Computed values

| crystal | space group | case | theory | remark | result |
|---|---|---|---|---|---|
| Cd3Hg2SSe4 | R3m, #160 | - | PET-MAD-S 1.6 (machine-learned potential) | - | volume per atom 28 A^3/atom |
| Ba6SiGeO2 | I-42m, #121 | +3% [110] uniaxial strain, lateral dimensions fixed | HSE06 | - | calculated direct gap Eg,dir 0.331 eV |
| fcc Ar | - | +1.6% (111) biaxial strain, out-of-plane dimension fixed | LDA | - | strain energy Es 0.772 meV/atom; mean in-plane stress σ∥ (positive = tensile) 0.243 GPa |
| C6H10F6N2Si | P2/c | - | LDA | - | conduction-band effective mass 2.20 m_e |
| VNi4S4 | I-42m, #121 | - | PBEsol+DMFT | - | largest long-lived d-shell local moment in the paramagnetic state 0.250 μB; highest instantaneous on-site magnetic moment of the d electrons 1.830 μB; mass enhancement factor 1.714 |
| WC-type RuB | - | external pressure of 6 GPa | HSE12s | - | DOS within ~0.2 eV of EF 0.193 states/eV per atom; mean Fermi velocity ⟨vF⟩ 9.412 10⁵ m/s |
| GaCu2Ag | P4/mmm, #123 | in the unit cell of AuCu2Ag | r²SCAN | - | calculated bandgap energy 0.0 eV |
| TiAu4 | I4/m | - | HSE06 | doubtful: the average over energy may be far from the value at the Fermi level itself, and can even change the other way | DOS within ~0.2 eV of EF 0.337 states/eV per atom |
| Fe4PtNi | Cmmm, #65 | -0.8% (001) biaxial strain | MVS | - | net magnetic moment μ 2.1 Bohr magnetons per atom |
| Na2ZnGeTe4 | I-4 | - | HSE06 | - | calculated direct gap Eg,dir 2.090 eV; directionally averaged hole effective mass (harmonic mean) 0.425 m_e |
| C20H12N4S4 | C2/c, #15 | external pressure of 2 GPa | HSE06+D3(BJ) | - | calculated bandgap energy 1.8 eV |
| CdNi5 | P-62m, #189 | - | PBEsol+DMFT | - | calculated bandgap energy 0.0 eV |
| Cd4PbTe5 | R-3m | at 4.5 GPa | r²SCAN | - | calculated bandgap energy 0.0 eV |
| Bi2SO5 | Cm, #8 | external pressure of 5 GPa | HSE06+BSE | - | binding energy of the first direct exciton 0.363 eV; energy of the lowest optically active exciton 3.805 eV; n(589 nm) with excitonic effects 2.467 |
| CoPt4Ge3 | I4/mmm, #139 | - | HSE06 | doubtful: it includes the strain energy of another functional's geometry | formation energy from the elements -0.3 eV atom⁻¹ |
| Rh8Al5Ga3 | P1, #1 | ordered P1 structure with 58% unlike-atom pairs | PET-OMAD-S+D3(BJ) (machine-learned potential) | - | formation energy from the elements -0.8 eV atom⁻¹ |
| Ba2ZnBi2 | Ibam, #72 | uniaxial [010] strain of -2.4% | MACE-MPA-0 (machine-learned potential) | - | strain energy Es 3.785 meV/atom; stress along the uniaxial loading direction (positive for tension) -1.337 GPa |
| Ti3Ni4 | I4/mmm, #139 | - | AM05 | - | calculated bandgap energy 0.0 eV |
| MgNi6As4 | P-6m2 | - | PBEsol+SOC | - | calculated bandgap energy 0.0 eV |
| HfMo2CrN4 | P-6m2, #187 | ordered P-6m2 structure with 14% unlike-atom pairs | HSE06 | - | net magnetic moment μ 0.4 Bohr magnetons per atom |
| Co3Pt7 | C2/m | - | AM05 | doubtful: it includes the strain energy of another functional's geometry | formation energy from the elements -0.1 eV atom⁻¹ |
| NbNi2CoAl2 | Pmma | - | PBEsol | - | calculated bandgap energy 0.0 eV |
| TiRhPdGa | F-43m, #216 | - | LDA (VWN) | - | DOS within ~0.2 eV of EF 0.895 states/eV per atom; mean Fermi velocity ⟨vF⟩ 2.624 10⁵ m/s |
| β-CuCNS | R3m, #160 | uniaxial [11-20] strain of -1.6% | r²SCAN | - | directionally averaged hole effective mass (harmonic mean) 0.704 m_e; strain energy Es 0.599 meV/atom; stress along the uniaxial loading direction (positive for tension) -0.595 GPa |
| BaAg2SnSe3Te | P1, #1 | - | PBEsol | - | formation energy from the elements -0.7 eV atom⁻¹ |
| HfTaF6 | Fm-3m | - | PET-OMat-S (machine-learned potential) | without LO-TO splitting | highest optical phonon frequency at Γ 534 cm-1 |
| PbZnS2O8 | P-3, #147 | in the unit cell of BaZnS2O8 | RS-DDH | - | calculated direct gap Eg,dir 7.399 eV |
| NiAuSn | F-43m | - | PBEsol | - | reflectivity at 589 nm 46.52 %; refractive index at 589 nm 3.208; optical extinction coefficient at a wavelength of 589 nm 2.507; refractive index at 193 nm 1.174; optical extinction coefficient at a wavelength of 193 nm 1.693 |
| BiNiO3 | Pm-3m, #221 | - | PBEsol+DMFT | - | largest long-lived d-shell local moment in the paramagnetic state 0.500 μB; highest instantaneous on-site magnetic moment of the d electrons 1.318 μB; mass enhancement factor 2.575 |
| Al4B3As7 | Imm2, #44 | - | PBEsol | - | polycrystalline longitudinal elastic wave velocity vl 6.297 km/s; speed of sound (shear waves, polycrystal) 3.684 km/s; θD from elastic constants 459.1 K |
| MnFe7 | Fm-3m | - | r²SCAN | - | net magnetic moment μ 2.9 Bohr magnetons per atom |
| TiCo3Ni2 | Amm2 | - | r²SCAN | doubtful | calculated bandgap energy 0.0 eV |